{"compound": "CF₃ on the bare copper (111) surface", "system": "1.14 intact molecules per nm²", "method": "r2SCAN+rVV10", "shortest bond from adsorbate C to surface Cu [angstrom]": 1.97, "largest-magnitude change in C-F bond length on adsorption (signed) [angstrom]": 0.050}
{"compound": "pyrrole adsorbed on bare Cu2O(111)", "system": "0.81 intact molecules per nm²", "method": "r2SCAN+rVV10", "remark": "the surface is metastable, as it has a lower form", "shortest bond from adsorbate C to surface Cu [angstrom]": 2.10, "shortest N-H···O hydrogen bond length, from adsorbate H to acceptor O [angstrom]": 2.00, "largest Δd(C-C) on adsorption [angstrom]": 0.037, "largest-magnitude change in N-H bond length on adsorption (signed) [angstrom]": 0.016}